First-principles data

compound  space group  method  result
Nb2CN  #227  DFT (r2SCAN)  DOS near EF (about ±0.4 eV) 0.338 states/eV per atom; total energy with respect to the Imma-ordered phase -14.37 meV atom⁻¹
Cr3W2Ta3N4  #99  DFT-PBEsol  DOS near EF (about ±0.4 eV) 0.385 states/eV per atom
Ni2Si5  #123  DFT-PBE  DOS near EF (about ±0.4 eV) 0.345 states/eV per atom
W5GeSi9  #42  DFT-PBE  DOS near EF (about ±0.4 eV) 0.147 states/eV per atom